Formula; Method; Minimum bond length from adsorbed-species carbon to surface ruthenium [Å]; Minimum bond length from adsorbed-species oxygen to surface ruthenium [Å]; Minimum bond length from adsorbed-species hydrogen to surface ruthenium [Å]; Longest C–C bond in the adsorbed species [Å]; d_C–O of the adsorbed species [Å]; d_C–H of the adsorbed species [Å]
CHCHC(O)CHCCHC adsorbed on Ru(0001); rev-vdW-DF2; 2.00; 2.15; 1.98; 1.47; 1.32; 1.16